DFT results

Nb6MnSn (Pm-3); r2SCAN meta-GGA; average Bader volume per Nb atom 17.6 Å3; average Bader volume per Mn atom 16.1 Å3; average Bader volume per Sn atom 22.2 Å3
Ba4AgTa3O12 (Im-3m); r2SCAN meta-GGA; average Bader volume per Ag atom 15.1 Å3; average Bader volume per Ba atom 22.4 Å3; average Bader volume per Ta atom 9.2 Å3; average Bader volume per O atom 13.3 Å3
C6H10Br4FeN2 (P21/m); r2SCAN+rVV10; average Bader volume per N atom 13.6 Å3; average Bader volume per H atom 5.6 Å3; average Bader volume per Fe atom 12.6 Å3; average Bader volume per C atom 9.1 Å3; average Bader volume per Br atom 38.2 Å3
Ba3Nb2S9 (P21/c); r2SCAN+rVV10; average Bader volume per Ba atom 26.4 Å3; average Bader volume per Nb atom 12.2 Å3; average Bader volume per S atom 27.8 Å3
Sc2MgRh (P4/mmm); r2SCAN meta-GGA; average Bader volume per Sc atom 13.2 Å3; average Bader volume per Mg atom 22.2 Å3; average Bader volume per Rh atom 31.3 Å3
ScNb2Pt9 (P4/mmm); r2SCAN meta-GGA; average Bader volume per Sc atom 9.2 Å3; average Bader volume per Nb atom 11.7 Å3; average Bader volume per Pt atom 17.3 Å3
Sc3PtGa3Ge2 (P-62m); r2SCAN meta-GGA; average Bader volume per Sc atom 11.7 Å3; average Bader volume per Pt atom 24.3 Å3; average Bader volume per Ga atom 16.1 Å3; average Bader volume per Ge atom 24.7 Å3
CaRuB (P-6m2); r2SCAN meta-GGA; average Bader volume per Ca atom 13.3 Å3; average Bader volume per Ru atom 23.3 Å3; average Bader volume per B atom 12.7 Å3
SnON (C2/m); r2SCAN+rVV10; average Bader volume per Sn atom 24.2 Å3; average Bader volume per O atom 13.2 Å3; average Bader volume per N atom 18.0 Å3
Cs2K3NaI6 (C2/m); r2SCAN+rVV10; average Bader volume per Cs atom 40.4 Å3; average Bader volume per K atom 23.7 Å3; average Bader volume per Na atom 11.9 Å3; average Bader volume per I atom 63.3 Å3
Mg3Rh2Au (Cmmm); r2SCAN meta-GGA; average Bader volume per Mg atom 5.2 Å3; average Bader volume per Rh atom 25.3 Å3; average Bader volume per Au atom 26.3 Å3
K5MnCl8 (Cmmm); r2SCAN+U+rVV10; average Bader volume per K atom 21.3 Å3; average Bader volume per Mn atom 9.7 Å3; average Bader volume per Cl atom 34.6 Å3